When a Ga atom (bonded to 4 O; 3.09 Å from the defect) at an O vacancy (charge +2; the missing O was bonded to 2 Ga and 1 Zn; nearest metals Ga at 2.0 Å, Ga at 2.3 Å, Zn at 2.5 Å, Ga at 3.1 Å and Ga at 3.4 Å) in a-Ga-Zn-O (cation ratio Ga:Zn = 2:1) is calculated with r²SCAN (remark: not checked against measurements; a learned potential made the glass; includes a lasting rearrangement of the glass; without the cell's charged background, about 0.2 eV higher per unit of positive charge; with the core hole its sign may differ), the initial-state Ga 1s binding energy relative to the average for gallium in the defect-free film is 0.31 eV and the initial-state chemical shift of the Ga 1s XPS binding energy from the same atom's defect-free value is -0.07 eV. When a Ga atom (bonded to 5 O; 3.93 Å from the defect) at interstitial H (charge +1; as a hydroxyl; nearest metals Ga at 2.5 Å, Ga at 2.5 Å, Ga at 2.8 Å, Zn at 3.1 Å and Zn at 3.3 Å) in amorphous Ga-Zn oxide (Ga:Zn = 5:1) is calculated with r²SCAN (remark: not checked against measurements; a learned potential made the glass; without the cell's charged background, about 0.2 eV higher per unit of positive charge; with the core hole its sign may differ), the initial-state Ga 1s binding energy relative to the average for gallium in the defect-free film is -0.08 eV and the initial-state chemical shift of the Ga 1s XPS binding energy from the same atom's defect-free value is 0.04 eV. We ran r²SCAN on a Ga atom (bonded to 5 O; 3.49 Å from the defect) at an O vacancy holding one H (charge +1; as H on metal; the missing O was bonded to 3 Ga; nearest metals Ga at 1.6 Å, Ga at 2.8 Å, Ga at 2.9 Å, In at 3.1 Å and Ga at 3.5 Å) in amorphous In-Ga oxide (In:Ga = 1:2) (remark: not checked against measurements; a learned potential made the glass; without the cell's charged background, about 0.2 eV higher per unit of positive charge; with the core hole its sign may differ) and found that its initial-state Ga 1s binding energy relative to the average for gallium in the defect-free film is 0.01 eV and its initial-state chemical shift of the Ga 1s XPS binding energy from the same atom's defect-free value is -0.05 eV. When a Ga atom (bonded to 4 O; 3.25 Å from the defect) at an O vacancy holding two H (charge 0; as two H on metals; the missing O was bonded to 2 Ga and 1 Zn; nearest metals Ga at 1.7 Å, Zn at 2.6 Å, Ga at 2.6 Å, Ga at 3.1 Å and Ga at 3.1 Å) in amorphous In-Ga-Zn oxide (In:Ga:Zn = 1:2:1) is calculated with r²SCAN (remark: not checked against measurements; a learned potential made the glass; includes a lasting rearrangement of the glass; with the core hole its sign may differ), the initial-state Ga 1s binding energy relative to the average for gallium in the defect-free film is -0.15 eV and the initial-state chemical shift of the Ga 1s XPS binding energy from the same atom's defect-free value is -0.33 eV. We ran r²SCAN on a Ga atom (bonded to 4 O; 3.82 Å from the defect) at an O vacancy with one H 2.3 Å away (charge -1; as H on metal; the missing O was bonded to 4 In; the metals nearest to the vacant site are Ga at 1.6 Å, In at 2.2 Å, In at 2.3 Å, In at 2.6 Å and In at 3.7 Å) in a-In-Ga-O (cation ratio In:Ga = 3:1) (remark: not checked against measurements; a learned potential made the glass; it may ionize in a larger cell; metals trap two of the electrons, and in HSE06 such forms are almost never as stable as charge +1; without the cell's charged background, about 0.2 eV higher per unit of positive charge; with the core hole its sign may differ) and found that its initial-state Ga 1s binding energy relative to the average for gallium in the defect-free film is -0.14 eV and its initial-state chemical shift of the Ga 1s XPS binding energy from the same atom's defect-free value is 0.10 eV. We ran r²SCAN on a Ga atom (bonded to 4 O; 3.82 Å from the defect) at an O vacancy holding one H (charge +1; as H on metal; the missing O was bonded to 2 Ga and 1 Zn; nearest metals Ga at 1.8 Å, Zn at 2.1 Å, Ga at 2.8 Å, Zn at 2.9 Å and Ga at 3.2 Å) in a-Ga-Zn-O (cation ratio Ga:Zn = 1:1) (remark: not checked against measurements; a learned potential made the glass; without the cell's charged background, about 0.2 eV higher per unit of positive charge; with the core hole its sign may differ) and found that its initial-state Ga 1s binding energy relative to the average for gallium in the defect-free film is -0.20 eV and its initial-state chemical shift of the Ga 1s XPS binding energy from the same atom's defect-free value is 0.02 eV. We ran r²SCAN on a Ga atom (with a share of the trapped electrons; neighbours O at 1.85, 1.89 and 2.02 Å; nearest metal In at 2.63 Å; 1.53 Å from the defect) at an O vacancy (charge 0; the missing O was bonded to 1 In and 2 Ga; nearest metals Ga at 1.5 Å, In at 1.9 Å, Ga at 2.2 Å, Ga at 3.4 Å and Ga at 3.5 Å) in amorphous multicomponent oxide with In, Ga and Zn cations in a mole ratio of 3:2:1 (remark: not checked against measurements; a learned potential made the glass; with the core hole its sign may differ) and found that its initial-state Ga 1s binding energy relative to the average for gallium in the defect-free film is 0.10 eV and its initial-state chemical shift of the Ga 1s XPS binding energy from the same atom's defect-free value is 0.22 eV. When a Ga atom (bonded to 6 O; 3.27 Å from the defect) at an O vacancy holding two H (charge 0; as two H on metals; the missing O was bonded to 1 In and 2 Ga; nearest metals Ga at 2.0 Å, In at 2.0 Å, Ga at 2.4 Å, Ga at 3.0 Å and Ga at 3.2 Å) in a-In-Ga-O (cation ratio In:Ga = 1:5) is calculated with r²SCAN (remark: not checked against measurements; a learned potential made the glass; with the core hole its sign may differ), the initial-state Ga 1s binding energy relative to the average for gallium in the defect-free film is -0.19 eV and the initial-state chemical shift of the Ga 1s XPS binding energy from the same atom's defect-free value is 0.08 eV.